When Cd4Se3Te in R3m is calculated with BLYP (remark: doubtful: it includes the strain energy of another functional's geometry), the formation enthalpy is -0.6 eV atom⁻¹.

We ran DFT-PBEsol on NbWGe2Si2 in C2/m (-1.6% biaxial strain in the (001) plane) and found that its average DOS within approximately ±0.2 eV of the Fermi level is 0.270 states/eV per atom, its energy difference ΔE with respect to the unstrained lattice is 9.637 meV per atom and its average in-plane stress (tensile positive) is -6.631 GPa.

When SnAu2H8 in P-1 (-0.8% uniaxial strain along [100]) is calculated with rev-vdW-DF2, the energy difference ΔE with respect to the unstrained lattice is 0.140 meV per atom and the longitudinal stress in uniaxial tension (+) or compression (−) is -0.247 GPa.

We ran MACE-MPA-0 (machine-learned potential) on Ga2AlB2As5 in Imm2 and found that its minimum optical phonon frequency ω_min at the Γ point (imaginary modes negative) is 63.09 cm⁻¹.

When W2GaC in R3m is calculated with DFT-HSE06, the Debye temperature from elastic wave velocities is 400.1 K.

We ran DFT-PBEsol on Na2GaI3 in C2/c and found that its atomic volume is 33 Å³/atom.

We ran DFT-HSE06 on LiNbO3-type magnesium metatitanate ((0001)-plane biaxial strain: +2%, cell clamped out of plane) and found that its calculated minimum direct band gap is 5.321 eV, its hole eff. mass (directional harmonic avg.) is 2.195 m_0, its energy difference ΔE with respect to the unstrained lattice is 11.29 meV per atom and its average in-plane stress (tensile positive) is 8.529 GPa. When unstrained MgTiO3 (R-3) is measured, the band gap is 3.7 eV (298 K).

We ran DFT-HSE06 on MgCdZnSe3 in P63mc (at 3 GPa) and found that its lattice parameter along the a axis is 4.116 Å, its unit-cell parameter c is 20.29 Å, its mass per unit volume is 4.897 g/cm3, its average nearest-neighbor distance is 2.495 Å, its shortest Mg–neighbor distance in the first coordination shell is 2.518 Å and its first-shell Mg bond distance (max.) is 2.537 Å.

We ran PBEsol+DMFT on VCr2GaB4 in Pmmm and found that its max. long-lived d moment (PM state) is 0.310 μ_B, its max. d-shell μ_inst is 1.921 μ_B and its quasiparticle mass enhancement factor m*/mb is 1.316.

When HfNb9 in P4/mmm is calculated with MACE-MPA-0 (machine-learned potential), the atomic volume is 19 Å³/atom.

We ran DFT-PBEsol on Pb4SrTe5 in R-3m ((0001)-plane biaxial strain: +1.6%, cell clamped out of plane) and found that its hole eff. mass (directional harmonic avg.) is 0.185 m_0, its energy difference ΔE with respect to the unstrained lattice is 4.865 meV per atom and its average in-plane stress (tensile positive) is 1.404 GPa.

We ran TASK on Sr2ZrO2S2 in I4/mmm and found that its hole eff. mass (directional harmonic avg.) is 0.594 m_0 and its median optical transition energy E_med is 8.358 eV.

We ran vdW-DF-cx on Ta3Ti2W3 in Immm (under uniaxial strain of -1.6% in the [001] direction) and found that its average DOS within approximately ±0.2 eV of the Fermi level is 1.104 states/eV per atom.

When PtZr3S6Se2 in R-3m is calculated with vdW-DF2 (remark: without LO-TO splitting), the highest Γ-point phonon frequency is 288 cm⁻¹.

When Lu3ZnN in P4/mmm is calculated with DFT-PBEsol, the bulk modulus is 94 GPa.

When In6Al2O in Fm-3m is calculated with DFT-r2SCAN, the average DOS within approximately ±0.2 eV of the Fermi level is 0.420 states/eV per atom.